Computed values

Pt2Si (I4/mmm) (wavelength: 633, thickness: 10) was studied in DFT (r2SCAN), where its minimum plasma frequency over polarization directions equals 6.19 eV, its second-highest principal plasma energy divided by the highest equals 0.66, its reflectance (633 nm) equals 64 %, its −ε_1/ε_2 at 633 nm equals 0.36, its lightness L* equals 82 and its a* equals 1. The (010) surface of LiCo(PO4)(OH) (P-1, no. 2) (no spin) was studied in r2SCAN+U, where its ionisation energy equals 6.9 eV. BaMg5In2 (Immm, no. 71) was studied in DFT (r2SCAN), where its ΔE_f equals -0.3 eV per atom. Zr5VSb2 (I4/mcm, no. 140) was studied in DFT (r2SCAN), where its largest atom-resolved magnetic moment equals 1.00 Bohr magnetons, its μ_0M_s equals 0.00 T, its absolute spin polarisation at the Fermi level equals 0.00 % and its E(lowest non-FM order) − E(FM) equals -8 meV per magnetic atom. Within phonons alone in r2SCAN, at 300 K, Sc5Al2O2 (Imma, no. 74) is found to have an electronic mean free path ℓ at T = 300 K from r²SCAN, with any spin–orbit coupling correction included of 3.4 nm and a resistivity due to electron-phonon scattering at 300 K of 114.79 uOhm cm. GaSnO3 (P-31m) was studied in DFT (r2SCAN), where its mean atomic volume equals 15 Å³ per atom. Within DFT (r2SCAN), Ti3AlC (P4/mbm, no. 127) is found to have a ΔE_f of -0.7 eV per atom. LaPd2Sb2 (P4/nmm, no. 129) was studied in DFT (r2SCAN), where its net spin moment equals 0.0 Bohr magnetons per atom. Within derived from Berry phases for the Born charges (r2SCAN+rVV10), Tl2MnSnTe4 (I-42m) is found to have an average Born effective charge of Sn of 2.86 e. The (311) surface of Heusler Ni2NbGa (Fm-3m) (no spin) was studied in DFT (r2SCAN), where its electron work function equals 4.5 eV. SnSi2O6 (C2/c, no. 15) was studied in DFT (r2SCAN), where its net spin moment equals 0.0 Bohr magnetons per atom. Within r2SCAN+rVV10, SrTh2Te5 (I4/mcm) is found to have a crystallographic density D_x of 7.47 g/cc, a ΔE vs. competing phases of 35 meV per atom and an atomisation energy per atom of 4.94 eV per atom.